First-principles data

At the PBEsol at r²SCAN's lattice level, the Ge_Si-C_Si complex in alpha-quartz silica (charge +1, C1 symmetry, local vibrational mode: the highest of 2) (remark: its lab check passed, but had no case like this) shows a harm. freq. of 1505 cm-1.
At the PBE0-D3(BJ)//ωB97X-D3(BJ) level, the gas-phase dissociative ionization e⁻ + MoCpH(CO)3 → MoCpH(CO)2⁺ + CO + 2 e⁻ (remark: not checked against measurements) shows a thermochemical onset at 0 K of 9.54 eV.
According to r²SCAN with spin–orbit coupling + Boltzmann transport with a constant mean free path, La3GaBr3 in No. 221 (r2SCAN structure) (remark: not checked against measurements; without dispersion, so weakly bound layers or chains may lie too far apart) has a three-axis average of the transverse orbital MR at a field-mean free path product of 100 T nm of 1.3 %, a three-axis average of the transverse orbital MR at a field-mean free path product of 1000 T nm of 45 %, an orbital magnetoresistance with field parallel to current (average of three axes, B times mean free path = 100 T nm) of 0.30 % and an orbital magnetoresistance with field parallel to current (average of three axes, B times mean free path = 1000 T nm) of 3.8 %.
According to r²SCAN+rVV10, the reaction O-H* + Hf(NEtMe)4 → O-Hf(NEtMe)3* + HNEtMe (first ligand exchange) on hydroxylated α-Al2O3(0001), with 15.3 bridging OH per nm² (1.37 nm² cell) has a q_Bader of the reacting H atom at the TS of 0.55 e, a q_Bader of the reacting Hf atom at the TS of 2.50 e and a q_Bader of the reacting N atom at the TS of -1.19 e.
At the DD-RSH-CAM level, a Be_In center in ordered In0.125Al0.875N in No. 8 (an ordered alloy) (remark: a lower state may be missing; this method missed its lab check on levels) shows a PL band width W(300 K) for electron capture by the 0 state of 0.72 eV.
At the B2GP-PLYP-D3(BJ)//ωB97X-D3(BJ) level, the gas-phase dissociative ionization e⁻ + CF2BrCF2Br → CF2BrCFBr⁺ + F + 2 e⁻ (parent molecule: 1,2-dibromotetrafluoroethane) (remark: this method's mean absolute error is over its lab check's limit) shows a thermochemical onset at 0 K of 13.23 eV.
At the HSE06 on r²SCAN+rVV10 geometries level, an antiparallel bilayer of PtSe2 in AbC AcB stacking (at +4% biaxial strain, sites lettered from the bottom, anions in capitals) (remark: not checked against measurements) shows a change in average atomic-site electrostatic potential from the bottom layer to the top layer of 80.5 mV.
According to PBE0-D3(BJ) on r²SCAN+rVV10 geometries, one H2 molecule in amorphous-phase HfSiO4 (at one cell's bottleneck, in a ring of 3 Hf, 4 Si and 7 O atoms, centred 1.95 Å from the nearest atom of the undisturbed glass, closest contact H to O 2.09 Å) (remark: not checked against measurements; a learned potential made the glass) has a bottleneck energy of the easiest permeation path through the glass, relative to the permeant in vacuum of 0.67 eV and a percolation barrier for diffusion through the glass, measured from the deepest site of 0.97 eV.
According to optB88-vdW//rev-vdW-DF2, the reaction Mo(CH2CHCH2)Cp(CO)2* → MoCp(CO)2* + CH2CHCH2* on Mo(110) precovered with 1.1 (Cp) per nm² (1.75 nm² cell) (remark: the same calculation in rev-vdW-DF2 missed its lab check on clean surfaces' barriers; the saddle has no imaginary mode on a rigid slab; the clean surface's value is doubtful) has a transition-state destabilization relative to the clean surface, both energies referenced to the gas (positive = less stable) of -0.04 eV.
At the RPBE on r²SCAN+rVV10 geometries level, a shorted capacitor of tetragonal (P4mm) KNbO3 (001) between Ag(001) electrodes (17 cation planes thick, ending in NbO2, fcc Ag strained to fit the film, abrupt single-domain model, polarity named as it started) (remark: not checked against measurements; the film lost most of its polarization as it relaxed; sensitive to the k-mesh; carriers spilled into the film in r2SCAN+rVV10, so barriers and fields reflect a pinned band edge, not the interface; rough, as the potential in the film isn't linear) shows an electric field across the film thickness (negative when opposing the polarisation) of 0.1 MV/cm.
At the HSE06 on r²SCAN geometries level, an O atom (bonded to 1 In, 1 Ga and 1 Zn; 3.12 Å from the defect) at an O vacancy (charge 0; the missing O was bonded to 2 In, 1 Ga and 1 Zn; nearest metals Ga at 1.6 Å, Zn at 1.7 Å, In at 2.5 Å, In at 3.2 Å and Ga at 3.8 Å) in amorphous InGaZnO4 of low density (5.24 g/cm³) (remark: such values missed their lab check; a learned potential made the glass) shows a ¹⁷O C_Q of 5.36 MHz.
At the LAK on r²SCAN geometries level, an O vacancy (charge +1; the missing O was bonded to 2 In and 2 Zn; nearest metals Zn at 2.0 Å, In at 2.3 Å, Zn at 2.5 Å, In at 2.9 Å and Zn at 3.3 Å) in amorphous In-Zn oxide (In:Zn = 1:5) (remark: not checked against measurements; a learned potential made the glass; it may ionize in a larger cell; this form is never the stable one in HSE06) shows a square root of the second central moment of the full EPR spectrum due to In, Ga and H hyperfine interactions of 209.5 mT, a residual In, Ga and H hyperfine-induced ESR width without the dominant nucleus (SD of the full spectrum about its centre) of 25.6 mT and an unpaired-spin participation ratio relative to the cell size (about 150 atoms) of 0.110.